Q: What does r2SCAN+rVV10 give for a surface Cu atom (bonded to H and 9 Cu, and to N of the adsorbate; 0.2 Å above the adsorbate-free surface's top heavy atom) beside the adsorbed product of the step N2H4 → NHNH2* + H* (N2H4 dissociates at a bond to H) on clean Cu(111) surface (coverage 1.14 per nm²) (remark: the product may have lower forms)?
A: The Cu–H bond length is 1.80 Å, the minimum bond distance r_min(Cu–Cu) is 2.49 Å, the d_max(Cu–Cu) is 2.71 Å and the Cu(surface)-N(adsorbate) bond distance is 2.01 Å.